{"formula": "Sc on SiGe(001)", "xc": "r2SCAN with HSE06 band edges", "electron injection barrier [eV]": 0.25, "hole injection barrier [eV]": 0.78}